Calculated properties

formula, system, functional, remark, result
unsupported 8-cation-layer (001) slab cleaved from ferroelectric o-HfO2 (Pca21), "polar axis c, with 2 H2O taken up on each face per 26 Å² cell, faces named by its polarization as cut", LDA on r2SCAN+rVV10 geometries, "not checked against measurements; the film left that phase as it relaxed, and what it became depends on the search", "surface excess energy per unit area relative to the parent crystal and gaseous H2O at 0 K, averaged over both sides -0.638 J/m^2; ΔE vs. bulk m-phase (P21/c) and free H2O at 0 K -81.8 meV per cation"
"free-standing Hf0.5Zr0.5O2 slab (parent phase: tetragonal P42/nmc, orientation: (100), cation layers: 8)", "indexed on a 3.6 × 3.6 × 5.2 Å cell, Hf and Zr in alternate planes, in-plane lattice relaxed, with areas as cut, bare", HSE06 on r2SCAN+rVV10 geometries, "not checked against measurements; the film left that phase as it relaxed, and what it became depends on the search", "surface excess energy per unit area relative to the parent crystal, averaged over both sides 0.720 J/m^2; E − E(bulk monoclinic P21/c) 332.7 meV per cation; abs(E_vac(top face) − E_vac(bottom face)) 0.00 eV"
free-standing (011) slab of antipolar orthorhombic (Pbca) ZrO2 with 3 cation layers, "indexed on a 10.1 × 5.3 × 5.1 Å cell, bare", HSE06 on r2SCAN+rVV10 geometries, "not checked against measurements; the film left that phase as it relaxed, and what it became depends on the search", "surface excess energy per unit area relative to the parent crystal, averaged over both sides 1.300 J/m^2; E − E(bulk monoclinic P21/c) 1051.3 meV per cation; abs(E_vac(top face) − E_vac(bottom face)) 0.01 eV"